| formula | symmetry | case | theory | remark | result |
|---|---|---|---|---|---|
| CuCo$_2$Ni$_2$ intermetallic | C2/m, monoclinic | - | r2SCAN | - | magnetic moment per atom 1.0 μ_B/atom |
| niobium cobalt phosphide NbCoP | P$\bar{6}$2m, hexagonal | - | SOGGA | - | enthalpy of formation -1.0 eV per atom |
| sodium yttrium scandium sulfide Na$_2$YScS$_4$ | P$\bar{3}$m1, trigonal | - | G0W0+BSE | - | binding energy of the lowest Q = 0 exciton 0.519 eV; photon energy of the first optically allowed exciton resonance 3.625 eV; 589 nm refractive index with excitonic contributions included 2.387 |
| Al5N4Sb | I-4m2 | - | r²SCAN-L | - | average DOS within approximately ±0.2 eV of the Fermi level 0.217 states/eV per atom |
| TiWSi$_3$C$_5$ | P3m1, trigonal | -2.4% strain along [11$\bar{2}$0], no Poisson relaxation | PBEsol | - | wavenumber of the lowest-lying optical phonon at the Brillouin zone centre (negative if imaginary) 65.96 cm-1 |
| hafnium niobium carbide HfNb$_2$C$_2$ | R$\bar{3}$m, rhombohedral | - | r2SCAN | - | ρ(300 K) 17 uOhm cm |
| lead tin sulfide Pb$_4$SnS$_5$ | I4/mmm, tetragonal | - | LDA | - | cell volume per atom 25 Å^3/atom |
| cobalt aluminum germanide Co$_5$Al$_4$Ge | P4/mmm, tetragonal | +1% [001] uniaxial strain | r2SCAN | doubtful: the run may have ended in a false, metastable or unconverged electronic or spin state; without LO-TO splitting | maximum zone-center phonon frequency (no LO-TO splitting) 364 cm-1 |